At the r2SCAN+rVV10 level, a free-standing (001) slab of polar orthorhombic (Pca21) ZrO2 with 6 cation layers (polar axis ∥ c, O→N substitution on the (+) face and H⁺ added on the (−) face, 1 each per cell (27 Å²)) (remark: not checked against measurements; sensitive to the arrangement of H) shows a vacuum level at the polarization's positive face minus that at its negative face of 1.32 eV.

At the r2SCAN+rVV10 level, a free-standing (101) slab of polar orthorhombic (Pca21) HfO2 with 8 cation layers (polarization axis c, +3% applied biaxial strain, adsorbate-free) (remark: not checked against measurements; it may have no barrier to the lower form; only metastable) shows a vacuum level at the polarization's positive face minus that at its negative face of -1.45 eV.

At the r2SCAN+rVV10 level, a free-standing (100) slab of polar orthorhombic (Pca21) Hf0.5Zr0.5O2 with 6 cation layers (polar along c, Hf and Zr ordered in alternate layers, after adsorption of 2 NH3 on each face of the 26 Å² cell) (remark: not checked against measurements; sensitive to the arrangement of H) shows a vacuum level at the polarization's positive face minus that at its negative face of -0.71 eV and a change in ionisation energy from the bare film (from the bulk band edge, mean of both faces) of -3.38 eV.